| Compound | Space group | experimental value | Functional | Heat of formation [eV/atom] |
|---|---|---|---|---|
| NaGdP4O12 | P2_1/c | - | r2SCAN | -2.64 |
| NbRu | P4/mmm | - | r2SCAN | -0.21 |
| Tl2Se3O7 | P-1 | - | r2SCAN | -0.83 |
| Rh2AuGe4 | R-3m | - | r2SCAN | -0.23 |
| Sr2SnSbSe5 | Cmc21 | - | r2SCAN+rVV10 | -1.21 |
| AsP | R-3m | - | r2SCAN+rVV10 | 0.05 |
| Rb4Cd3F10 | I4/mmm | - | r2SCAN | -2.73 |
| Nd7S6Cl9 | P2/c | - | r2SCAN+rVV10 | -2.58 |
| CrPO4 (chromium phosphate) | P-1 | - | r2SCAN+U | -2.40 |
| Ca2Pt6AlB | R-3m | - | r2SCAN | -0.87 |
| SrLa3Pt | P2_1/m | - | r2SCAN | -0.48 |
| Mg2Co5SiB2 | P4/mbm | - | r2SCAN | -0.28 |
| SrLaMgIn | P4mm | - | r2SCAN | -0.34 |
| CuNi4InSe8 | F-43m | - | r2SCAN | -0.36 |
| Ca3RhN3 | Cmcm | - | r2SCAN | -0.79 |
| Ba7SrCu7CoO24 | R3m | - | r2SCAN | -1.52 |
| ordered NiGe0.25Si0.75 | Pm | - | r2SCAN | -0.41 |
| Li2CaPuCl8 | P-1 | - | r2SCAN+U | -2.19 |
| K3LiPu2Se6 | C2/m | - | r2SCAN+rVV10 | -1.57 |
| Tl2U3NpO12 | R-3m | - | r2SCAN | -2.89 |
| PdSi (palladium monosilicide) | P4/nmm | PdSi (Pnma): formation enthalpy = -57.8 kJ/mol, or -0.3 eV/atom | r2SCAN | -0.45 |
| C15 CaPt2 | Fd-3m | - | r2SCAN | -1.02 |
| HfPd4Au5 | P-1 | - | r2SCAN | -0.37 |
| Zr2OS3 | C2/m | - | r2SCAN | -2.21 |
| ScNi4Zn2 | I4/mmm | - | r2SCAN | -0.26 |
| KNa2TlI4 | P2/m | - | r2SCAN+rVV10 | -1.33 |
| SrCu2GeP | I4mm | - | r2SCAN | -0.54 |
| Na3US4 | Cmmm | - | r2SCAN | -1.57 |
| La4C5 | Pbam | - | r2SCAN | -0.30 |
| Cs3HIBr | P2_1/m | - | r2SCAN+rVV10 | -1.34 |
| NbCrIr6 | P-6m2 | - | r2SCAN | -0.42 |
| K5Pu3O12 | P-62m | - | r2SCAN | -2.46 |